Simulation summary

tetragonal KIn(O2)F2 (space group P42/mmc, no. 131) by r2SCAN => total magnetic moment per atom 0.0 μB per atom
tetragonal ordered Cd0.25Zn0.75Te (space group I-42m, no. 121) by r2SCAN => total magnetic moment per atom 0.0 μB per atom
monoclinic HgSn9Se18 (space group C2/m, no. 12) by r²SCAN+rVV10 => total magnetic moment per atom 0.0 μB per atom
triclinic Ge7SbO15F (space group P1, no. 1) by HSE06 => total magnetic moment per atom 0.0 μB per atom